Computed values

Q: What does DFT (PBEsol) give for Ba4Cu (space group Pm-3m)?
A: The polarization-averaged intraband plasma energy is 1.937 eV, the direction-averaged ρλ is 44.08 10⁻¹⁶ Ω m², the Hill-averaged Poisson ratio is 0.259, the polycrystalline longitudinal sound velocity is 2.411 km/s, the transverse wave speed cT in a polycrystalline solid is 1.375 km/s and the ΘD (elastic) is 122.9 K.

Task: estimate the DFT (r2SCAN) result for trigonal KScSSe (space group P3m1, trigonal).
Answer: ΔHf -1.86 eV atom⁻¹

Q: What does DFT (r2SCAN) give for monoclinic HfNiSi4 (space group C2/m, monoclinic)?
A: The length of lattice vector a is 6.385 angstrom, the b is 3.688 angstrom, the cell parameter along the c axis is 8.123 angstrom, the ρ is 6.291 g/cm^3, the average nearest-neighbour interatomic distance is 2.369 angstrom and the mean Hf–neighbor distance (8 nearest neighbors) is 2.743 angstrom.

Q: What does DFT (r2SCAN) give for LuCuSe2 (space group C2/m)?
A: The compression modulus is 59 GPa.